Relaxed structures from a DFT study of the aqueous equilibrium [Co(C2HO4)(H2O)5]²⁺ ⇌ [Co(C2O4)(H2O)4]⁺ + H2O + H⁺; ligand, in any protonation state: oxalate

They can include metastable forms and fragments. Learned potentials proposed many of the starting structures.

A dissolved species (2 C, 1 Co, 11 H and 9 O atoms, charge +2, singlet), relaxed in B3LYP-D4 in a continuum of water:
23
pbc="F F F"
Co -0.214 0.818 0.008
O 1.186 -4.166 -0.847
C 0.887 -3.247 -0.124
O 0.772 -3.369 1.186
C 0.61 -1.824 -0.693
O 0.277 -0.986 0.22
O 0.723 -1.626 -1.899
O -0.741 2.678 -0.104
O 1.526 1.398 0.565
O 0.357 0.931 -1.805
O -0.8 0.732 1.837
O -1.986 0.343 -0.55
H 0.523 -2.51 1.585
H -0.219 3.263 0.475
H -1.676 2.825 0.131
H 1.974 0.751 1.141
H 2.119 1.535 -0.198
H -0.307 1.353 -2.381
H 0.494 -0.012 -2.127
H -0.551 1.511 2.369
H -0.436 -0.046 2.3
H -2.514 -0.036 0.178
H -2.004 -0.315 -1.27

A dissolved species (2 C, 1 Co, 9 H and 8 O atoms, charge +2, singlet), relaxed in B3LYP-D4 in a continuum of water:
20
pbc="F F F"
Co 0.275 0.367 -0.081
O -1.536 0.018 -0.43
C -1.928 -1.148 -0.035
O -3.031 -1.64 -0.154
C -0.785 -1.919 0.66
O 0.322 -1.361 0.739
O -0.979 -3.093 1.137
O 0.186 2.057 -0.976
O -0.215 1.129 1.609
O 0.731 -0.486 -1.743
O 2.122 0.727 0.36
H 2.655 1.056 -0.388
H 0.439 1.779 1.927
H 0.7 0.132 -2.497
H -0.727 2.299 -1.223
H -1.073 1.593 1.583
H 0.523 2.799 -0.439
H 1.629 -0.868 -1.746
H 2.596 -0.052 0.706
H -1.904 -3.391 0.993

A dissolved species (2 C, 1 Co, 11 H and 9 O atoms, charge +2, singlet), relaxed in B3LYP-D4 in a continuum of water:
23
pbc="F F F"
Co -0.217 -0.588 -0.48
O 0.697 2.96 3.276
C 0.861 2.505 2.171
O 1.662 3.056 1.276
C 0.128 1.211 1.707
O 0.444 0.869 0.512
O -0.646 0.651 2.478
O -0.845 -2.043 -1.588
O 0.7 0.192 -1.982
O 1.333 -1.624 -0.039
O -1.126 -1.396 0.984
O -1.773 0.446 -0.918
H 1.654 2.533 0.448
H -0.163 -2.724 -1.736
H -1.145 -1.764 -2.474
H 1.356 0.859 -1.706
H 1.18 -0.455 -2.532
H 2.125 -1.075 0.113
H 1.202 -2.142 0.778
H -2.047 -1.635 0.773
H -1.145 -0.713 1.723
H -1.652 0.96 -1.739
H -2.583 -0.083 -1.046

A dissolved species (2 C, 1 Co, 11 H and 9 O atoms, charge +2, singlet), relaxed in B3LYP-D4 in a continuum of water:
23
pbc="F F F"
Co -0.852 -0.091 0.082
O 0.997 -0.082 -0.273
C 1.895 0.546 0.391
O 1.747 1.195 1.427
C 3.325 0.452 -0.208
O 4.261 0.999 0.323
O 3.373 -0.266 -1.315
O -0.72 0.618 1.847
O -2.769 -0.251 0.305
O -0.682 -1.868 0.78
O -0.967 1.722 -0.534
O -1.061 -0.702 -1.732
H -1.633 -1.487 -1.825
H -1.151 1.776 -1.49
H -3.096 0.2 1.105
H -1.388 -2.467 0.471
H -0.806 -0.086 2.517
H -1.673 2.231 -0.093
H -3.279 0.124 -0.438
H 0.163 -2.286 0.529
H -0.2 -0.945 -2.122
H 4.288 -0.296 -1.66
H 0.227 0.963 1.914

A dissolved species (2 C, 1 Co, 11 H and 9 O atoms, charge +2, singlet), relaxed in B3LYP-D4 in a continuum of water:
23
pbc="F F F"
Co 0.609 -0.468 0.147
O -2.809 2.389 0.465
C -2.673 1.997 -0.789
O -3.408 2.356 -1.675
C -1.489 1.023 -1.062
O -0.807 0.765 -0.005
O -1.307 0.603 -2.201
O 0.26 -0.451 2.039
O 1.838 0.998 0.244
O 0.925 -0.614 -1.728
O -0.645 -1.906 -0.045
O 2.092 -1.661 0.483
H -2.115 1.985 1.024
H 1.056 -0.335 2.592
H -0.348 0.271 2.284
H 1.402 1.838 0.48
H 2.544 0.861 0.904
H 0.112 -0.215 -2.167
H 1.682 -0.064 -2.003
H -0.276 -2.679 -0.511
H -0.962 -2.233 0.818
H 1.854 -2.424 1.043
H 2.465 -2.038 -0.336

A dissolved species (2 C, 1 Co, 9 H and 8 O atoms, charge +2, singlet), relaxed in B3LYP-D4 in a continuum of water:
20
pbc="F F F"
Co 0.336 0.241 0.12
O -0.277 -0.344 -1.56
C -1.267 -1.171 -1.497
O -1.854 -1.698 -2.421
C -1.673 -1.452 -0.035
O -1.032 -0.878 0.86
O -2.639 -2.251 0.238
O 1.535 -1.253 0.187
O -0.928 1.681 0.064
O 1.677 1.326 -0.719
O 0.937 0.745 1.884
H -3.038 -2.622 -0.579
H 1.964 -1.446 -0.668
H 2.251 -1.131 0.837
H -0.694 2.433 0.641
H -1.039 2.05 -0.832
H 2.587 1.111 -0.442
H 1.567 2.283 -0.561
H 0.223 0.755 2.549
H 1.366 1.619 1.934

A dissolved species (2 C, 1 Co, 11 H and 9 O atoms, charge +2, singlet), relaxed in B3LYP-D4 in a continuum of water:
23
pbc="F F F"
Co 0.418 -0.461 0.468
O -2.827 1.951 -1.431
C -1.704 2.113 -2.106
O -1.619 2.818 -3.082
C -0.473 1.331 -1.561
O -0.763 0.596 -0.55
O 0.617 1.467 -2.111
O -0.184 -2.004 -0.496
O 1.901 -0.291 -0.721
O -1 -0.573 1.763
O 1.461 -1.639 1.593
O 1.062 1.119 1.342
H -2.685 1.34 -0.678
H -1.044 -1.857 -0.933
H -0.294 -2.792 0.069
H 2.04 -1.11 -1.233
H 1.634 0.415 -1.389
H -1.192 -1.483 2.061
H -1.837 -0.223 1.405
H 2.394 -1.709 1.319
H 1.478 -1.367 2.53
H 2.013 1.073 1.555
H 0.603 1.286 2.187

A dissolved species (2 C, 1 Co, 11 H and 9 O atoms, charge +2, singlet), relaxed in B3LYP-D4 in a continuum of water:
23
pbc="F F F"
Co 0.147 -0.464 -0.653
O -1.085 1.652 3.984
C -0.942 1.74 2.787
O -1.108 2.834 2.068
C -0.531 0.508 1.934
O -0.385 0.752 0.688
O -0.389 -0.57 2.514
O 0.166 1.071 -1.814
O 1.965 -0.207 -0.1
O 0.016 -2.019 0.438
O 0.71 -1.609 -2.115
O -1.704 -0.72 -1.099
H 0.906 1.093 -2.449
H 0.067 -1.651 -2.847
H -0.08 -1.684 1.384
H -1.943 -1.657 -1.223
H 2.558 -0.956 -0.299
H 2.383 0.583 -0.491
H 1.558 -1.346 -2.519
H -1.959 -0.258 -1.919
H 0.814 -2.577 0.398
H 0.206 1.905 -1.31
H -1.37 3.581 2.643

A dissolved species (2 C, 1 Co, 9 H and 8 O atoms, charge +2, quintet), relaxed in B3LYP-D4 in a continuum of water:
20
pbc="F F F"
Co 0.018 -0.466 -0.092
O 0.281 0.528 -1.694
C 0.276 1.829 -1.688
O 0.436 2.558 -2.639
C 0.028 2.354 -0.254
O -0.122 1.518 0.637
O -0.003 3.634 -0.107
O 1.994 -0.497 0.359
O -1.997 -0.532 -0.311
O -0.304 -1.025 1.842
O 0.175 -2.282 -0.908
H -2.431 -1.398 -0.415
H 0.414 -1.515 2.282
H -0.611 -2.845 -1.017
H 2.278 -0.016 1.156
H -1.131 -1.504 2.027
H 2.467 -1.347 0.356
H 0.924 -2.862 -0.684
H -0.165 3.895 0.825
H -2.527 -0.026 0.329

A dissolved species (2 C, 1 Co, 11 H and 9 O atoms, charge +2, quintet), relaxed in B3LYP-D4 in a continuum of water:
23
pbc="F F F"
Co 0.162 -0.994 -0.532
O -1.873 2.872 2.256
C -1.262 2.022 1.659
O 0.032 1.779 1.734
C -1.999 1.071 0.684
O -1.462 0.193 0.034
O -3.28 1.283 0.602
O -0.829 -2.48 -0.515
O 1.891 -1.932 -1.135
O 0.783 -1.047 1.453
O 1.21 0.82 -0.713
O -0.326 -0.564 -2.541
H 2.224 -1.674 -2.013
H -0.412 -3.352 -0.645
H 0.244 0.12 -2.931
H 0.649 -0.182 1.884
H 1.047 1.395 0.059
H 2.176 0.731 -0.785
H 1.724 -1.259 1.576
H 2.652 -1.892 -0.531
H -0.266 -1.33 -3.136
H -3.557 2.026 1.18
H 0.471 2.395 2.356

A dissolved species (2 C, 1 Co, 9 H and 8 O atoms, charge +2, quintet), relaxed in B3LYP-D4 in a continuum of water:
20
pbc="F F F"
Co 0.199 -0.018 0.907
O 0.89 -0.106 -1.165
C 0.037 0.085 -2.02
O 0.204 0.079 -3.301
C -1.388 0.356 -1.517
O -1.549 0.358 -0.303
O -2.289 0.556 -2.419
O -0.708 0.027 2.43
O 2.139 -0.327 1.461
O 0.683 1.97 0.764
O 0.026 -2.059 0.602
H 1.077 2.378 1.554
H 2.504 0.293 2.117
H 0.141 -2.603 1.4
H -1.433 -0.603 2.606
H 2.366 -1.221 1.771
H -0.819 -2.339 0.208
H -0.042 2.556 0.482
H -3.173 0.723 -2.028
H 1.136 -0.105 -3.548

A dissolved species (2 C, 1 Co, 11 H and 9 O atoms, charge +2, quintet), relaxed in B3LYP-D4 in a continuum of water:
23
pbc="F F F"
Co -0.039 0.777 0.017
O 1.109 -4.643 -0.077
C 1.471 -3.448 -0.007
O 2.705 -3.279 0.093
C 0.505 -2.262 -0.037
O 0.978 -1.135 0.013
O -0.737 -2.602 -0.112
O -1.011 2.63 -0.026
O 1.851 1.627 0.306
O 0.059 0.665 -2.071
O -0.311 0.558 2.077
O -1.948 -0.279 -0.199
H -1.34 -1.786 -0.137
H -0.945 3.167 0.781
H -1.956 2.609 -0.251
H 2.526 1.418 -0.361
H 1.878 2.592 0.416
H -0.271 1.439 -2.557
H 0.929 0.464 -2.455
H -0.934 1.164 2.511
H 0.488 0.553 2.631
H -2.401 -0.131 -1.048
H -2.607 -0.1 0.494

A dissolved species with 12 outer waters (2 C, 1 Co, 35 H and 21 O atoms, charge +2, singlet), relaxed in B3LYP-D4 in a continuum of water:
59
pbc="F F F"
Co -0.204 0.472 -0.186
O 1.661 0.771 -0.443
C 2.552 1.042 0.424
O 2.405 1.192 1.643
C 3.986 1.204 -0.159
O 4.928 1.447 0.568
O 4.046 1.062 -1.462
O -0.197 1.044 1.659
O -2.099 0.24 -0.018
O 0.207 -1.329 0.336
O -0.512 2.295 -0.739
O -0.249 -0.01 -2.034
H -0.796 -0.84 -2.221
H -1.08 2.34 -1.553
H -2.445 -0.439 0.627
H -0.55 -1.976 0.217
H -0.6 0.389 2.316
H -0.983 2.816 -0.029
H -2.628 0.16 -0.861
H 0.964 -1.716 -0.217
H 0.662 -0.168 -2.405
H 4.999 1.178 -1.822
H 0.768 1.132 1.899
O 6.413 1.386 -2.436
H 7.107 1.03 -1.856
H 6.528 0.921 -3.281
O -1.154 -0.623 3.444
H -1.252 -0.219 4.342
H -0.39 -1.248 3.48
O -1.766 -3.086 0.036
H -1.569 -3.998 0.298
H -2.378 -2.719 0.717
O -3.495 0.197 -2.29
H -4.447 0.361 -2.207
H -3.103 1.023 -2.659
O 2.217 -0.494 -2.994
H 2.851 0.123 -2.574
H 2.452 -0.545 -3.933
O -2.063 2.453 -2.965
H -1.528 2.376 -3.772
H -2.535 3.297 -3.054
O -1.4 0.519 5.914
H -2.288 0.451 6.298
H -1.214 1.472 5.898
O -3.047 -1.494 1.777
H -3.963 -1.369 2.068
H -2.459 -1.226 2.532
O 2.157 -2.397 -1.028
H 1.927 -3.289 -1.328
H 2.236 -1.853 -1.847
O -1.553 3.497 1.403
H -1.214 2.705 1.866
H -2.518 3.447 1.489
O -1.832 -2.031 -2.535
H -2.609 -1.436 -2.568
H -1.903 -2.496 -1.672
O 1.067 -2.105 2.936
H 1.014 -3.073 2.96
H 0.874 -1.864 2.005

A dissolved species with 12 outer waters (2 C, 1 Co, 33 H and 20 O atoms, charge +2, singlet), relaxed in B3LYP-D4 in a continuum of water:
56
pbc="F F F"
Co -0.218 -0.429 0.174
O -2.07 -0.715 0.042
C -2.474 -1.857 0.453
O -3.64 -2.237 0.442
C -1.299 -2.73 0.98
O -0.165 -2.203 0.919
O -1.464 -3.899 1.443
O -0.422 1.289 -0.636
O -0.491 0.26 1.944
O -0.029 -1.236 -1.553
O 1.69 -0.224 0.37
H 2.147 0.268 -0.381
H 0.281 0.813 2.243
H -0.169 -0.58 -2.285
H -1.36 1.631 -0.566
H -1.312 0.845 2.027
H 0.21 1.999 -0.322
H 0.86 -1.679 -1.757
H 1.886 0.345 1.17
H -2.475 -4.295 1.477
O 2.476 0.077 -3.758
H 2.905 0.336 -4.588
H 1.526 0.319 -3.848
O 3.425 1.913 4.444
H 4.368 1.92 4.214
H 3.285 2.748 4.919
O -2.963 2.102 -0.485
H -3.656 1.418 -0.679
H -3.253 2.922 -0.912
O 1.783 1.555 2.313
H 2.396 1.727 3.072
H 1.8 2.326 1.707
O -0.208 0.653 -3.471
H -0.928 0.692 -4.12
H -0.386 1.36 -2.825
O 1.481 3.021 -0.003
H 1.413 3.939 -0.307
H 2.137 2.578 -0.591
O -3.755 -4.805 1.486
H -4.224 -4.009 1.165
H -4.074 -4.958 2.392
O 3.026 1.214 -1.383
H 2.908 0.867 -2.306
H 3.974 1.15 -1.193
O -4.844 0.146 -0.89
H -5.719 0.359 -0.53
H -4.564 -0.662 -0.417
O -2.625 1.748 2.195
H -2.44 2.569 2.677
H -2.818 2.022 1.266
O 2.212 -2.328 -2.307
H 2.796 -2.383 -1.515
H 2.531 -1.573 -2.844
O 3.395 -2.467 0.185
H 4.304 -2.157 0.321
H 2.829 -1.706 0.433
